DFT results

Crystal  Space group  Method  Unit cell dimension a [Å]  Unit cell dimension b [Å]  c-axis lattice parameter [Å]
HfTi3Si8  C222  DFT-r2SCAN  4.846  8.618  8.337